Calculated properties

| compound | symmetry | functional | plasma energy ħω_p [eV] | rms Fermi velocity ⟨v_F²⟩^(1/2) [×10⁵ m/s] | ρλ [×10⁻¹⁶ Ω m²] | minimum plasma frequency [eV] | largest intraband plasma frequency [eV] | resistivity–mean free path product along the best axis [×10⁻¹⁶ Ω m²] |
|---|---|---|---|---|---|---|---|---|
| HfCu6Zn5 | Cmmm | DFT (r2SCAN) | 4.85 | 7.02 | 15.8 | 3.70 | 5.76 | 10.8 |
| RhPdBi | P4/nmm | DFT (r2SCAN) | 3.15 | 5.17 | 28.1 | 2.22 | 3.52 | 23.4 |
| Mn3Pt4Cu | Pmmm | DFT (r2SCAN) | 4.42 | 6.89 | 18.3 | 3.93 | 5.01 | 14.5 |
| Sr2YZrAs4 | P2/m | r2SCAN+rVV10 | 2.78 | 4.71 | 31.9 | 2.19 | 3.06 | 26.5 |
| ScNi3CuB | P6/mmm | DFT (r2SCAN) | 4.48 | 4.44 | 11.9 | 3.73 | 5.69 | 8.49 |
| La3CuAu3 | Imm2 | DFT (r2SCAN) | 3.21 | 3.51 | 19.2 | 2.69 | 3.45 | 16.9 |
| NbCu2 | P6/mmm | DFT (r2SCAN) | 4.90 | 7.02 | 16.3 | 2.58 | 7.66 | 8.21 |
| CrNbSe5 | P21/m | r2SCAN+rVV10 | 1.43 | 2.63 | 69.4 | 0.77 | 2.09 | 35.2 |
| Ca2AuZn6 | P-3m1 | DFT (r2SCAN) | 5.24 | 6.29 | 12.7 | 4.84 | 5.42 | 12.0 |
| MgPd3As2 | C2/m | DFT (r2SCAN) | 2.62 | 3.76 | 29.0 | 2.06 | 3.24 | 20.6 |
| FeCoRhIr | Pmmm | DFT (r2SCAN) | 3.72 | 3.43 | 13.8 | 3.50 | 3.96 | 11.7 |
| Ti8GeBi2 | C2/m | DFT (r2SCAN) | 1.46 | 1.56 | 39.1 | 1.28 | 1.73 | 26.9 |